| Crystal | Symmetry | System | Functional | Result |
|---|---|---|---|---|
| RuCuAl | P-3m1, No. 164 | - | DFT-PBEsol | lowest Γ-point phonon frequency excluding acoustic modes (imaginary reported as negative) 117.9 cm⁻¹; phonon contribution to the basal-plane electrical resistivity at 300 K 16.80 micro-ohm cm; 300 K lattice-scattering resistivity along c 14.19 micro-ohm cm; electron-phonon coupling parameter 0.279; electron mean free path (EMFP) at 300 K 7.435 nm |
| CdSiF6 | R-3, No. 148 | (10-10) in-plane biaxial strain of +1% | DD-PBE0 | theoretical bandgap 11.43 eV |